First-principles data

Within MACE-MPA-0 (machine-learned potential), CoNi3GeSi3 in Pm (+1.2% biaxial strain in the (001) plane) is found to have a strain energy of 2.676 meV/atom and a ⟨σ∥⟩ (tension positive) of 2.832 GPa.